Crystal; System; Functional; Remark; Ni 2p3/2 relative binding energy (substrate line set to zero) [eV]
bare NiSi(010), in the setting Pnma, whose b is the shortest axis; "surface Ni atom (bonded to 4 Si, and to In of the adsorbate; level with the adsorbate-free surface's top heavy atom) beside reacted InCl3 (split into In (on Ni) and 3 × Cl (on Si)), coverage 0.89 per nm²"; RPBE ΔSCF on r2SCAN+rVV10 geometries; "its lab check passed, but had no case like this; the thin slab distorts; the surface is metastable, as it has a lower form; other products may be lower"; -0.53